{"formula": "Y2Mo3O12", "sg": "C2/c", "xc": "r²SCAN", "me* (2° from a*) [m0]": 1.9, "me* along b [m0]": 3.9, "electron effective mass at 2° from the c axis [m0]": 7.6}
{"formula": "LaTi6O12", "sg": "Cm, no. 8", "xc": "r2SCAN+U", "conduction-band effective mass at 19° from the a axis [m0]": 4.1, "me* along b [m0]": 5.9, "conduction-band effective mass at 19° from the normal to the (001) plane [m0]": 12}
{"formula": "Na3BiPu2Se6", "sg": "C2/m", "xc": "r2SCAN+rVV10", "me* along b [m0]": 8.6, "me* (13° from a*) [m0]": 48}
{"formula": "AgZrSi2O7", "sg": "C2", "xc": "r²SCAN", "electron effective mass at 5° from [101] [m0]": 3.5, "electron effective mass at 21° from the c axis [m0]": 13}
{"formula": "KCuVCl6", "sg": "C2, no. 5", "xc": "r2SCAN+U+rVV10", "electron effective mass at 8° from [101] [m0]": 5.8, "me* along b [m0]": 8.5, "electron effective mass at 9° from [10−1] [m0]": 20}
{"formula": "potassium lanthanum sulfide", "sg": "P63/mmc, no. 194", "xc": "r2SCAN+rVV10", "electron effective mass in the ab plane [m0]": 0.77, "me* along c [m0]": 0.71}
{"formula": "C13H11Cl2NO2S", "sg": "P-1", "xc": "r2SCAN+rVV10", "electron effective mass at 19° from [10−1] [m0]": 1.7, "electron effective mass at 9° from [101] [m0]": 3.1, "electron effective mass me* (13° off the b-axis) [m0]": 6.3}
{"formula": "SrCuTiSe3", "sg": "Cmcm, no. 63", "xc": "r²SCAN", "me* along c [m0]": 0.60, "electron effective mass along a [m0]": 1.7, "me* along b [m0]": 24}
{"formula": "C13H9FN2O4", "sg": "P21, no. 4", "xc": "r2SCAN+rVV10", "me* along b [m0]": 2.9, "electron effective mass along a [m0]": 28}
{"formula": "Li8CoO6", "sg": "P63cm, no. 185", "xc": "r2SCAN+U", "electron effective mass in the ab plane [m0]": 40, "me* along c [m0]": 43}
{"formula": "ordered Cs0.5K0.5TlF2", "sg": "P2/m, no. 10", "xc": "r²SCAN", "me* along b [m0]": 0.39, "conduction-band effective mass at 16° from the a axis [m0]": 0.65, "conduction-band effective mass at 16° from the normal to the (001) plane [m0]": 1.5}
{"formula": "chromium ferrite", "sg": "P41, no. 76", "xc": "r2SCAN+U", "electron effective mass in the ab plane [m0]": 16, "me* along c [m0]": 19}